First-principles data

BiSn2Ba in R-3m, (10-11) surface; r²SCAN+rVV10; work function: 2.89 eV
ZrHfN2 in P6_3/mmc, (10-10) surface; r2SCAN; work function: 3.12 eV